First-principles data

| formula | symmetry | theory | remark | ratio of bulk modulus to shear modulus | vl [km s⁻¹] | transverse wave speed cT [km s⁻¹] | average sound velocity [km s⁻¹] | Debye temperature θD [K] | amorphous limit of the lattice thermal conductivity [W m⁻¹ K⁻¹] |
|---|---|---|---|---|---|---|---|---|---|
| CaInAl | Pnma, no. 62 | r2SCAN | metallic, and in good metals electrons carry most of the heat | 1.63 | 4.69 | 2.73 | 3.02 | 309 | 0.66 |
| Sc2CoNi | Fm-3m, no. 225 | r2SCAN | metallic, and in good metals electrons carry most of the heat | 1.64 | 5.93 | 3.44 | 3.82 | 453 | 1.1 |
| C14H14MnN2O5S2 | C2/c, no. 15 | r²SCAN+rVV10 | - | 2.48 | 3.98 | 2.04 | 2.29 | 316 | 0.97 |
| CrTi3(PO4)6 | R3 | r2SCAN | - | 1.37 | 6.16 | 3.75 | 4.14 | 524 | 1.4 |